Q: What does DFT (r2SCAN) give for InSbSe₂ [P4/mmm, No. 123]?
A: The average volume per atom is 25.9 A^3/atom.

Q: What does r²SCAN+rVV10 give for SbSe₂ [C2/m, No. 12] (+2% biaxial strain in the (001) plane, other dimensions held)?
A: The computed bandgap energy is 0.94 eV.

Task: estimate the DFT (r2SCAN) result for MgCN₂ [R3̄m, No. 166] (-3% uniaxial strain along [0001]).
Answer: average volume per atom 10.7 A^3/atom

Q: What does DFT (r2SCAN) give for Zr₄Pd₄In₂BiSb [I4̄, No. 82] (+1% biaxial strain in the (001) plane)?
A: The average volume per atom is 22.0 A^3/atom.

Q: What does HISS give for Y2Al3 [Cmcm]?
A: The average volume per atom is 22.3 A^3/atom.

Task: estimate the AM05 result for HgZn₄S₂Te₃ [Cm, No. 8] (remark: doubtful: it includes the strain energy of another functional's geometry).
Answer: formation energy from the elements -0.37 eV per atom

Q: What does DFT-PBEsol give for Mn₃Si [Pm3̄m, No. 221] (remark: without LO-TO splitting)?
A: The highest Γ-point phonon frequency is 376 cm-1.

Q: What does MACE-MPA-0 (machine-learned potential) give for EuSe₂ [Immm, No. 71]?
A: The relative energy vs. the P4/nmm polymorph is 72.12 meV per atom.